DFT results

Compound & Space group & Case & Method & Result \\
\hline
Mn2BaF6 & No. 162 & - & MACE-MPA-0 (machine-learned potential) & V/N 17.7 A^3/atom \\
cubic perovskite SrNbO3 & Pm-3m & +2% biaxial strain in the (001) plane, other dimensions held & r²SCAN & calculated band gap E_g 0.00 eV \\